Computed values

compound	symmetry	case	theory	remark	E(ε) − E(0) [meV atom⁻¹]	average in-plane stress (tensile positive) [GPa]
Zn3Mn	No. 123	under biaxial strain of -0.8% in the (001) plane	PET-OMat-S (machine-learned potential)	doubtful	1.019	-1.593
AlGa2LuO6	No. 8	under biaxial strain of +3% in the (001) plane	PBE+D3(BJ)	-	18.05	7.845